{"compound": "InAl3Mg2Te8", "space_group": "Pm", "method": "WC", "remark": "doubtful: it includes the strain energy of another functional's geometry", "ΔE_mix vs. Ama2 MgAl2Te4 and Ama2 MgIn2Te4 [meV atom⁻¹]": 3.060}
{"compound": "In3AlMg2Te8", "space_group": "C2", "method": "sX-LDA", "remark": "doubtful: it includes the strain energy of another functional's geometry", "ΔE_mix vs. Ama2 MgAl2Te4 and Ama2 MgIn2Te4 [meV atom⁻¹]": -0.858}